First-principles data

With r²SCAN, we obtain for Si2BP (I-42d) an average Bader volume per Si atom of 8.8 Å^3, an average Bader volume per B atom of 18.2 Å^3 and an average Bader volume per P atom of 25.0 Å^3.